Simulation summary

We ran PBEsol on the band of the bend of CH bonded to two C and Hf (the 4th highest in wavenumber of 4 such; 4 modes per cell) at the reacting site after the step O-H* + Hf(MeCp)2Me(OMe) → O-Hf(MeCp)2Me* + MeOH on (101)-oriented alpha-cristobalite SiO2 with 4.9 Q3 Si-OH surface sites per nm² (in-plane cell area of 1.6 nm²) (remark: not checked against measurements; the product may have lower forms; rough, from few k-points) and found that its infrared intensity per cell, sum of the two in-plane polarizations is 150 km/mol. We ran r²SCAN+rVV10 on the band of the O-H stretch of hydrogen-bonded OH bonded to Ga and In (the lower in wavenumber of 2 such; one mode per cell) at the reacting site after the step O-H* + MoO2Cl2 → O-MoO2Cl* + HCl on a-InGaZnO4 terminated by OH at an areal density of 6.9 nm⁻² (in-plane cell area of 1.2 nm²) (remark: not checked against measurements; one small patch, and a learned potential made the glass; the product may have lower forms) and found that its surface-normal component of the infrared intensity per cell is 17 km/mol. When the band of the O-H stretch of weakly hydrogen-bonded OH bonded to Si (one mode per cell) at the reacting site after the step O-H* + MoO2Cl2 → O-MoO2Cl* + HCl on OH-modified Si(111) with one Si–OH bond at every surface Si atom (in-plane cell area of 1.2 nm²) is calculated with PBEsol (remark: not checked against measurements; an idealized termination; the product may have lower forms), the surface-normal component of the infrared intensity per cell is 53 km/mol. We ran r²SCAN+rVV10 on the band of the symmetric N-H stretch of weakly hydrogen-bonded NH2 bonded to Hf and Si (one mode per cell) at the reacting site before the step N-HfCl2(NH2)* + NH3 → N-HfCl(NH2)2* + HCl (earlier: HfCl4 binds at N-H and loses Cl as HCl, then NH3 replaces the grafted group's Cl with NH2, releasing HCl) on (0001)-oriented β-Si3N4 with 6.0 NH2 and 6.0 NH surface species per nm² (in-plane cell area of 1.5 nm²) (remark: not checked against measurements) and found that its surface-normal component of the infrared intensity per cell is 1.0 km/mol. When the band of the C-O stretch of CO bonded to Ni and Ru (2 modes per cell) at the reacting site after the step Ni(CO)4 → Ni(CO)3* + CO* on pristine Ru(0001) (in-plane cell area of 1.0 nm²) is calculated with rev-vdW-DF2 (remark: not checked against measurements; the product may have lower forms), the surface-normal component of the infrared intensity per cell is 110 km/mol. When the band of the antisymmetric Ti-N stretch of NH bonded to three Ti (mixed with the Ti-N stretch of NH bonded to three Ti; 19 modes per cell) on NH-terminated TiN(111), with NH occupying all the next-layer N sites (in-plane cell area of 0.9 nm²) is calculated with rev-vdW-DF2 (remark: not checked against measurements; an idealized termination; less sure, as it couples to atoms that were held), the surface-normal component of the infrared intensity per cell is 0.0 km/mol. We ran PBEsol on the band of the Al-O stretch of OH bonded to two Al (3 modes per cell) at the reacting site after the step O-H* + HfI4 → O-HfI3* + HI on hydroxylated α-Al2O3(0001) surface with 15.3 bridging OH groups per nm² (in-plane cell area of 1.4 nm²) (remark: not checked against measurements; the product may have lower forms; less sure, as it couples to atoms that were held; rough, from few k-points) and found that its infrared intensity per cell, sum of the two in-plane polarizations is 410 km/mol. We ran r²SCAN+rVV10 on the band of the symmetric C-H stretch of CH3 bonded to Si (3 modes per cell) at the reacting site after the step SiMe3(NMe2) → SiMe3* + NMe2* on pristine Al(111) (in-plane cell area of 1.1 nm²) (remark: not checked against measurements; the product may have lower forms) and found that its surface-normal component of the infrared intensity per cell is 14 km/mol. When the band of the O-H stretch of hydrogen-bonded OH bonded to two Hf (the highest in wavenumber of 3 such; one mode per cell) at the reacting site after the step O-H* + TaCl5 → O-TaCl4* + HCl on HfO2(-111) (monoclinic, hydroxylated, terminal OH 2.3/nm², bridging OH 2.3/nm²) (in-plane cell area of 1.3 nm²) is calculated with rev-vdW-DF2 (remark: not checked against measurements; the product may have lower forms), the surface-normal component of the infrared intensity per cell is 250 km/mol. When the band of the Hf-N stretch of N bonded to two C and Hf (mixed with the rock of CH3 bonded to C; the highest in wavenumber of 3 such; one mode per cell) at the reacting site after the step O-H* + Hf(NEtMe)4 → O-Hf(NEtMe)3* + HNEtMe on germanium (100)-(2×1) surface with one OH group and one hydrogen atom per dimer and the groups lined up on one side of the row (in-plane cell area of 1.3 nm²) is calculated with rev-vdW-DF2 (remark: not checked against measurements; the product may have lower forms), the surface-normal component of the infrared intensity per cell is 1.9 km/mol.